According to HSE06 on r²SCAN+rVV10 geometries, planar-constrained hexagonal h-Al0.67Sc0.33N with 16.7% of the cations replaced by La (on a wurtzite-phase (0001) template at +1% epitaxial strain, single quasirandom Al24Sc16La8N48 supercell) (remark: not checked against measurements) has a highest filled level relative to the wurtzite film's (aligned at the anions) of 0.56 eV and a lowest empty level relative to the wurtzite film's (aligned at the anions) of -0.52 eV.

According to r²SCAN+rVV10, Co(CO)3(NO) on an amorphous SiO2 film surface with [OH] = 4.1 nm⁻² (molecular adsorption, coverage 0.69 nm⁻²) (remark: this method missed its lab check; one small patch, and a learned potential made the glass; the surface is metastable, as it has a lower form) has an adsorption energy (negative if bound) of -0.71 eV.

According to ωB97M-V//ωB97X-D3(BJ), gaseous Rh(acac)(chd) (name: (acetylacetonato)(1,3-cyclohexadiene)rhodium) has a change in the cation's energy on relaxing from the neutral's geometry of -0.31 eV.

At the HISS level, an O vacancy near the interface of nitrided SiO2 on the polar faces of 4H-SiC (5.4 Å into the amorphous SiO2 from interface 2, the C face, (000-1), of 4H-SiC against nitrided SiO2, at a site bonded to 2 Si, Fermi level at the VBM of 4H-SiC, against O2 molecules) (remark: one site in one model; a lower state of another sort isn't counted; not checked against measurements) shows a formation energy (charge +1) of 5.34 eV.

At the ωB97M-V//ωB97X-D3(BJ) level, gaseous Ni(dmamp) (name: (1-dimethylamino-2-methyl-2-propoxo)nickel) (remark: not checked against measurements) shows a vertical ionization energy of 6.57 eV, an adiabatic ionization energy of 6.37 eV and a vertical electron affinity of 0.06 eV.

According to rev-vdW-DF2, MoCl4 on H/Mo(110) at an H precoverage of 5.3 atoms/nm² (1.12 nm² of surface per periodic cell) (remark: it may split as it lands) has a net Bader charge on the adsorbate of -1.50 e, a work function change on adsorption of -0.13 eV and a highest harmonic wavenumber of the adsorbate of 295 cm-1.

According to optB88-vdW//r²SCAN+rVV10, (cyclopentadienyl)trimethoxohafnium adsorbed on amorphous WO3, OH coverage 4.1 nm⁻² (native WOx model) (cell footprint 1.46 nm²) (remark: not checked against measurements; a structure isn't fully relaxed; one patch of a glass that a learned potential made; the adsorbed molecule has a nearly broken bond) has a molecular adsorption energy (negative if bound) of -2.01 eV.

At the RPBE level, an isolated Co adatom on Pt(111) (remark: the same calculation in r2SCAN+rVV10 missed its lab check on barriers) shows a hopping diffusion barrier in the easiest direction of 0.186 eV.

According to r²SCAN, an O atom (bonded to 1 In, 1 Ga and 2 Zn; 2.64 Å from the defect) at an O vacancy holding two H (charge +2; as one H on metal and a hydroxyl; the missing O was bonded to 1 In, 1 Ga and 1 Zn; nearest metals Zn at 1.7 Å, Ga at 2.0 Å, In at 2.8 Å, Zn at 3.3 Å and Zn at 3.3 Å) in amorphous 5:1:6 indium-gallium-zinc oxide (remark: not checked against measurements; a learned potential made the glass; without the cell's charged background, about 0.2 eV higher per unit of positive charge; with the core hole its sign may differ) has an initial-state O 1s binding-energy shift (relative to its element's mean in the defect-free film) of 0.52 eV and an initial-state O 1s binding-energy shift (relative to the same atom without the defect) of 0.29 eV.

According to HSE, an Y atom occupying a Ti lattice site in cubic SrTiO3 (remark: not checked against measurements) has a zero phonon line (electron capture at charge 0) of 3.04 eV, a relaxation energy (electron capture at charge 0) of 1.35 eV, a mean phonon energy (electron capture at charge 0) of 61 meV, a lower bound on the Huang Rhys factor (electron capture at charge 0) of 22.1, a classical barrier to nonradiative capture (electron capture at charge 0) of 0.53 eV and an emission peak if radiative (electron capture at charge 0) of 1.69 eV.

According to harmonic transition-state theory on RPBE//rev-vdW-DF2, the reaction Ta((CH3)3CNH)(NH)* + H* → Ta(NH)* + (CH3)3CNH2* on N-terminated ε-TaN(10-11) (remark: the saddle is only one stage's, and another may be higher; DFT didn't follow the whole path) has a log10 of the forward rate constant in s⁻¹ (200 °C, per site at unit coverages) of -12.2, a log10 of the forward rate constant in s⁻¹ (300 °C, per site at unit coverages) of -7.6, a log10 of the forward rate constant in s⁻¹ (400 °C, per site at unit coverages) of -4.4 and a log10 of the backward rate constant in s⁻¹ (300 °C, per site at unit coverages) of 1.6.

According to r²SCAN, a Zn atom (bonded to 3 O and 1 H; to 4 O without the defect; 1.88 Å from the defect) at an O vacancy holding one H (charge +1; as H on metal; the missing O was bonded to 2 In and 2 Zn; nearest metals In at 2.0 Å, Zn at 2.2 Å, Zn at 2.2 Å, In at 2.6 Å and Zn at 3.2 Å) in non-crystalline InGaZnO4 (remark: such values missed their lab check; a learned potential made the glass) has a quadrupole coupling C_Q of ⁶⁷Zn of 31.5 MHz and a field-gradient asymmetry η of 0.53.